Simulation summary

Compound & System & Theory & Remark & Result \\
\hline
bilayer of WSSe (S-W-Se from the bottom) on MoSSe (Se-Mo-S from the bottom) in AbA CaC stacking & sites labeled bottom to top, uppercase for anions and lowercase for cations, strained to the same lattice parameter & HSE06-D3(BJ) on r²SCAN+rVV10 geometries & not checked against measurements & ΔV (top vacuum − bottom vacuum) 49.6 mV \\
bilayer of H-WSTe (Te-W-S from the bottom) on WSe2 in AbA BcB stacking & sites labeled bottom to top, uppercase for anions and lowercase for cations, strained to the same lattice parameter & optB86b-vdW & not checked against measurements & ΔV (top vacuum − bottom vacuum) -1342.0 mV; interlayer shear mode of rigid layers 13.0 cm^-1; layer-breathing phonon frequency with the layers treated as rigid 24.5 cm^-1 \\
bilayer InSe (parallel, AbbA BccB stacking) & 8 GPa out-of-plane compression, bottom-to-top site notation, anions capitalized & HSE06-D3(BJ) on r²SCAN+rVV10 geometries & not checked against measurements; rough at this method's coarser settings & ΔV (top vacuum − bottom vacuum) 6.1 mV \\
a parallel bilayer of PtS2 on HfS2 in AbC BcA stacking & sites lettered from the bottom, anions in capitals, strained to a common lattice & HSE06-D3(BJ) on r²SCAN+rVV10 geometries & not checked against measurements & ΔV (top vacuum − bottom vacuum) -27.8 mV \\
AbC AcB-stacked antiparallel heterobilayer of SnSe2 on ZrSe2 & sites labeled bottom to top, uppercase for anions and lowercase for cations, strained to the same lattice parameter & HSE06-D3(BJ) on r²SCAN+rVV10 geometries & not checked against measurements & ΔV (top vacuum − bottom vacuum) 40.3 mV \\
antiparallel bilayer of WSe2 in AbA BaB stacking & stacking sequence read from the bottom up, capital letters denote anions & rev-vdW-DF2 in Quantum ESPRESSO on VASP's geometries & not checked against measurements & ΔV (top vacuum − bottom vacuum) 0.0 mV \\
3R-stacked bilayer WS2 (AbA BcB) & anion sites in capitals, lowest plane first, at a biaxial strain of +4% & optB86b-vdW & not checked against measurements & ΔV (top vacuum − bottom vacuum) -71.3 mV; interlayer shear mode of rigid layers 18.0 cm^-1; layer-breathing phonon frequency with the layers treated as rigid 30.2 cm^-1; VB splitting at K (top two bands) 79 meV; atom-averaged electrostatic potential of the upper layer minus that of the lower layer -71.3 mV \\
bilayer α-In2Se3 with oppositely polarized layers (tetrahedral sides inward) in AcBbA BcCaB registry & 0.5 GPa out-of-plane compression, bottom-to-top site notation, anions capitalized & optB86b-vdW & not checked against measurements; a layer's own planes slip at some shifts, so it may keep its form only by symmetry & ΔV (top vacuum − bottom vacuum) -12.7 mV; interlayer shear mode of rigid layers 13.8 cm^-1; layer-breathing phonon frequency with the layers treated as rigid 24.3 cm^-1; atom-averaged electrostatic potential of the upper layer minus that of the lower layer -13.1 mV \\
a parallel bilayer of H-MoTe2 in AbA BcB stacking & under a vertical pressure of 0.5 GPa, sites lettered from the bottom, anions in capitals & HSE06-D3(BJ) on r²SCAN+rVV10 geometries & not checked against measurements & ΔV (top vacuum − bottom vacuum) -60.1 mV \\
R-stacked MoSe2(top)/WSe2(bottom) bilayer in the AbA CaC registry & sites labeled bottom to top, uppercase for anions and lowercase for cations, strained to the same lattice parameter & HSE06-D3(BJ) on r²SCAN+rVV10 geometries & not checked against measurements & ΔV (top vacuum − bottom vacuum) 17.6 mV \\
a stack of α-In2Se3-type Ga2Se3 (fourfold side up), α-In2Se3-type Ga2Se3 (fourfold side down) and α-In2Se3-type Ga2Se3 (fourfold side down) (bottom to top) in AcBbA BcCaB CaAbC stacking & sites lettered from the bottom, anions in capitals & LDA & not checked against measurements; rough, as the gap is nearly or fully closed & ΔV (top vacuum − bottom vacuum) -794.3 mV; out-of-plane 2D polarization (positive upward) -7.033 pC/m \\
Bernal-stacked bilayer BN in the parallel Ab Bc configuration & anion sites in capitals, lowest plane first, at a biaxial strain of +1% & optB86b-vdW & not checked against measurements & ΔV (top vacuum − bottom vacuum) 146.6 mV; interlayer shear mode of rigid layers 36.3 cm^-1; layer-breathing phonon frequency with the layers treated as rigid 87.9 cm^-1; atom-averaged electrostatic potential of the upper layer minus that of the lower layer 142.2 mV \\
an antiparallel bilayer of ZrSe2 in AbC AcB stacking & sites lettered from the bottom, anions in capitals & HSE06-D3(BJ) on r²SCAN+rVV10 geometries & not checked against measurements & ΔV (top vacuum − bottom vacuum) 55.4 mV \\
a bilayer of PtSSe (S-Pt-Se from the bottom) on H-MoTe2 in AbA CaB stacking & sites lettered from the bottom, anions in capitals, strained to a common lattice & optB86b-vdW & not checked against measurements & ΔV (top vacuum − bottom vacuum) 363.3 mV; interlayer shear mode of rigid layers 16.3 cm^-1; layer-breathing phonon frequency with the layers treated as rigid 26.7 cm^-1 \\
parallel bilayer of GaS on H-MoTe2 midway between AbA BccB and AbA CaaC stacking & sites labeled bottom to top, uppercase for anions and lowercase for cations, strained to the same lattice parameter & rev-vdW-DF2 & not checked against measurements & ΔV (top vacuum − bottom vacuum) 7.9 mV \\
parallel bilayer of boron phosphide on WS2 in AbA Bc stacking & sites labeled bottom to top, uppercase for anions and lowercase for cations, strained to the same lattice parameter & rev-vdW-DF2 in Quantum ESPRESSO on VASP's geometries & not checked against measurements & ΔV (top vacuum − bottom vacuum) 181.6 mV \\
antiparallel bilayer PtS2 with AbC AcB stacking & 8 GPa out-of-plane compression, bottom-to-top site notation, anions capitalized & rev-vdW-DF2 & not checked against measurements & ΔV (top vacuum − bottom vacuum) 180.4 mV; interlayer shear mode of rigid layers 35.1 cm^-1; layer-breathing phonon frequency with the layers treated as rigid 63.0 cm^-1; atom-averaged electrostatic potential of the upper layer minus that of the lower layer 163.7 mV \\
parallel bilayer of CdI2-type PbCl2 on InSe in AbbA AbC stacking & sites labeled bottom to top, uppercase for anions and lowercase for cations, strained to the same lattice parameter & optB86b-vdW & not checked against measurements & ΔV (top vacuum − bottom vacuum) 37.3 mV \\
a parallel bilayer of GaSe-type AlS on H-MoTe2 in AbA AbbA stacking & sites lettered from the bottom, anions in capitals, strained to a common lattice & optB86b-vdW & not checked against measurements & ΔV (top vacuum − bottom vacuum) 25.7 mV \\
a bilayer of H-WSTe (S-W-Te from the bottom) on MoSe2 in AbA AbA stacking & sites lettered from the bottom, anions in capitals, strained to a common lattice & rev-vdW-DF2 & not checked against measurements & ΔV (top vacuum − bottom vacuum) 1366.5 mV \\
a parallel bilayer of PtSe2 on ZrS2 midway between AbC AbC and AbC BcA stacking & sites lettered from the bottom, anions in capitals, strained to a common lattice & optB86b-vdW & not checked against measurements & ΔV (top vacuum − bottom vacuum) 97.4 mV \\
an antiparallel bilayer of CdI2-type CaCl2 on InSe in AbbA BaC stacking & sites lettered from the bottom, anions in capitals, strained to a common lattice & optB86b-vdW & not checked against measurements & ΔV (top vacuum − bottom vacuum) 50.9 mV; interlayer shear mode of rigid layers 18.0 cm^-1; layer-breathing phonon frequency with the layers treated as rigid 32.7 cm^-1 \\
parallel bilayer of CdI2-type ZnCl2 on H-MoTe2 midway between AbA BcA and AbA CaB stacking & sites labeled bottom to top, uppercase for anions and lowercase for cations, strained to the same lattice parameter & HSE06-D3(BJ) on r²SCAN+rVV10 geometries & not checked against measurements & ΔV (top vacuum − bottom vacuum) 115.4 mV \\
a bilayer of MoSSe (S-Mo-Se from the bottom) in AbA CaC stacking & sites lettered from the bottom, anions in capitals & HSE06-D3(BJ) on r²SCAN+rVV10 geometries & not checked against measurements & ΔV (top vacuum − bottom vacuum) 1542.5 mV \\
antiparallel bilayer HfS2 with AbC AcB stacking & 2 GPa out-of-plane compression, bottom-to-top site notation, anions capitalized & optB86b-vdW & not checked against measurements & ΔV (top vacuum − bottom vacuum) 50.1 mV; interlayer shear mode of rigid layers 18.4 cm^-1; layer-breathing phonon frequency with the layers treated as rigid 43.4 cm^-1; atom-averaged electrostatic potential of the upper layer minus that of the lower layer 37.9 mV \\
parallel bilayer of SnS2 on GaS midway between AbbA BcA and AbbA CaB stacking & sites labeled bottom to top, uppercase for anions and lowercase for cations, strained to the same lattice parameter & optB86b-vdW & not checked against measurements & ΔV (top vacuum − bottom vacuum) -34.7 mV \\
antiparallel bilayer SnSe2 with AbC AcB stacking & 2 GPa out-of-plane compression, bottom-to-top site notation, anions capitalized & HSE06-D3(BJ) on r²SCAN+rVV10 geometries & not checked against measurements & ΔV (top vacuum − bottom vacuum) 32.0 mV \\
a 5-layer stack of MoS2 in AbA BcB AbA BcB CaC stacking & sites lettered from the bottom, anions in capitals & HSE06-D3(BJ) on r²SCAN+rVV10 geometries & not checked against measurements & ΔV (top vacuum − bottom vacuum) -101.3 mV; out-of-plane 2D polarization (positive upward) -0.897 pC/m \\
bilayer of MoSSe (Se-Mo-S from the bottom) on MoSe2 midway between AbA BaB and AbA CbC stacking & sites labeled bottom to top, uppercase for anions and lowercase for cations, strained to the same lattice parameter & HSE06-D3(BJ) on r²SCAN+rVV10 geometries & not checked against measurements & ΔV (top vacuum − bottom vacuum) -768.8 mV \\
1L WSSe (S-W-Se, S side down) on 1L WSe2 in the AbA BcB configuration & sites labeled bottom to top, uppercase for anions and lowercase for cations, strained to the same lattice parameter & optB86b-vdW & not checked against measurements & ΔV (top vacuum − bottom vacuum) 573.9 mV; interlayer shear mode of rigid layers 16.4 cm^-1; layer-breathing phonon frequency with the layers treated as rigid 26.5 cm^-1 \\
antiparallel HfS2/H-MoTe2 heterobilayer with AbA AcB stacking (HfS2 on top) & sites labeled bottom to top, uppercase for anions and lowercase for cations, strained to the same lattice parameter & optB86b-vdW & not checked against measurements; rough, as the gap is nearly or fully closed & ΔV (top vacuum − bottom vacuum) -309.9 mV \\
AbC BaC-stacked antiparallel heterobilayer of SnS2 on ZrS2 & sites labeled bottom to top, uppercase for anions and lowercase for cations, strained to the same lattice parameter & rev-vdW-DF2 & not checked against measurements & ΔV (top vacuum − bottom vacuum) -50.2 mV; interlayer shear mode of rigid layers 15.3 cm^-1; layer-breathing phonon frequency with the layers treated as rigid 35.7 cm^-1 \\